Task: estimate the DFT-HSE06 result for MgCrO3 (No. 63).
Answer: largest spin moment on one atom 2.005 μB

Task: estimate the WC result for Sr2LuFeO6 (No. 225) (remark: not the ground state).
Answer: largest spin moment on one atom 2.377 μB

Task: estimate the DFT-HSE06 result for Y2ZnMnO6 (No. 12) (ferromagnetic (010) sheets with alternating magnetization).
Answer: largest spin moment on one atom 2.920 μB

Q: What does PBE0-1/3 give for NiB2O4 (C2/c) (spins up-down-up-down)?
A: The largest spin moment on one atom is 1.772 μB and the energy relative to the parallel start is -0.616 meV per Ni atom.

Q: What does DFT-PBEsol give for Ce2AsCl2I (P4mm)?
A: The largest spin moment on one atom is 0.912 μB, the density of states within about 0.2 eV of the Fermi level is 2.796 states/eV per atom and the spin polarisation near the Fermi level is 96.22 %.

Task: estimate the r²SCAN0 result for C16Co2F24Se8 (P-1).
Answer: largest spin moment on one atom 1.831 μB

Q: What does TASK give for MnAlBSnO6 (No. 146)?
A: The largest spin moment on one atom is 4.588 μB.

Task: estimate the LDA+U result for MnSb4Se7 (No. 12) (120° spin spiral).
Answer: largest spin moment on one atom 4.438 μB

Q: What does DFT-r2SCAN give for Gd2CN2O2 (P-3m1) (-1.6% biaxial strain in the (0001) plane)?
A: The largest spin moment on one atom is 6.752 μB, the energy relative to the unstrained cell is 5.481 meV/atom and the mean in-plane stress, positive in tension is -3.541 GPa.

Task: estimate the DFT-PBEsol result for NiAg2Mn2O6 (No. 146).
Answer: largest spin moment on one atom 2.678 μB

Task: estimate the HSE12s result for Hf2VS6 (No. 148).
Answer: largest spin moment on one atom 1.727 μB

Q: What does DFT-r2SCAN give for CrHfF6 (I4/mmm) (spins alternating (001) planes)?
A: The largest spin moment on one atom is 3.760 μB and the energy relative to the ferromagnetic start is -0.81 meV per Cr atom.

Task: estimate the DFT-r2SCAN result for HgNi2O4 (No. 227).
Answer: largest spin moment on one atom 1.050 μB

Task: estimate the DFT-r2SCAN result for VPt2Al4 (No. 166) (uniaxial [1-100] strain of +2%) (remark: not the ground state; doubtful: the result may have an error that comes from the set-up or the analysis).
Answer: largest spin moment on one atom 2.325 μB

Task: estimate the DFT-HSE06 result for cubic perovskite TlNiF3 (+2% isotropic strain within the (110) plane).
Answer: largest spin moment on one atom 1.804 μB, energy relative to the unstrained cell 4.659 meV/atom and mean in-plane stress, positive in tension 2.602 GPa

Task: estimate the DFT-r2SCAN result for Li2NiBr5 (No. 8).
Answer: largest spin moment on one atom 0.726 μB

Task: estimate the DFT-PBEsol result for Li2MnCl4 (No. 121) (+0.8% isotropic strain within the (001) plane).
Answer: largest spin moment on one atom 4.331 μB, magnetocrystalline anisotropy (positive for an easy axis) -0.002 meV/atom, magnetocrystalline anisotropy per volume (positive for an easy axis) -0.016 MJ/m³, orbital moment of the most magnetic element 0.003 μB, energy relative to the unstrained cell 0.016 meV/atom and mean in-plane stress, positive in tension 0.074 GPa

Task: estimate the DFT-PBEsol result for Mn2Mo3Pt2Ni3 (No. 123) (remark: doubtful: a reported test of magnetic order or of stability may not show what is said of it).
Answer: largest spin moment on one atom 3.314 μB

Q: What does PBEsol+SOC give for Pd9NiAg2 (P4/mmm) (-2% biaxial strain in the (001) plane) (remark: doubtful: the k-mesh, or the interpolation on it, may be too coarse)?
A: The largest spin moment on one atom is 0.748 μB.

Q: What does r²SCAN+rVV10 give for C14H16Cu2N8S4 (P-1) (at 0.5 GPa)?
A: The largest spin moment on one atom is 0.511 μB.

Task: estimate the DFT-PBEsol result for Ca2RuCuO6 (No. 146) (same cell size and shape as Ca2RuAgO6).
Answer: largest spin moment on one atom 0.911 μB

Q: What does DFT-HSE06 give for CdNi2Br6 (P-31m)?
A: The largest spin moment on one atom is 1.638 μB.

Task: estimate the DFT-PBEsol result for Hf4ZrMn5 (No. 123) (ferromagnetic (100) sheets with alternating magnetization).
Answer: largest spin moment on one atom 0.348 μB

Task: estimate the DFT-PBEsol result for FeCuSbAsO6 (No. 146).
Answer: largest spin moment on one atom 1.811 μB

Task: estimate the DFT (LDA) result for SrMnCl4 (No. 10) (ferromagnetic alignment).
Answer: largest spin moment on one atom 4.442 μB

Task: estimate the DFT-HSE06 result for barium iron tantalate (No. 225) (ferromagnetic alignment).
Answer: largest spin moment on one atom 4.237 μB

Task: estimate the DFT-PBEsol result for Ta3Ni (No. 223) (same cell size and shape as Ta3Pd).
Answer: largest spin moment on one atom 0.000 μB, Poisson's ratio (Hill average) 0.280, longitudinal speed of sound in a polycrystal 4.419 km/s, transverse speed of sound in a polycrystal 2.441 km/s and elastic Debye temperature 315.4 K

Task: estimate the DFT-PBEsol result for Mg2MnAs2O8 (No. 2).
Answer: largest spin moment on one atom 4.439 μB

Q: What does rev-vdW-DF2 give for CuAs2O6 (No. 2) (uniaxial [010] strain of -1.6%)?
A: The largest spin moment on one atom is 0.567 μB, the energy relative to the unstrained cell is 1.621 meV/atom and the uniaxial stress, positive in tension is -2.146 GPa.

Task: estimate the vdW-DF-C09 result for Mn2GeBr6 (No. 162).
Answer: largest spin moment on one atom 4.610 μB

Task: estimate the HSE06+D3(BJ) result for Mo3VS8 (No. 187) (at a pressure of 1.5 GPa).
Answer: largest spin moment on one atom 1.094 μB

Q: What does DFT-HSE06 give for Rb3CrO8 (I-42m)?
A: The largest spin moment on one atom is 1.147 μB.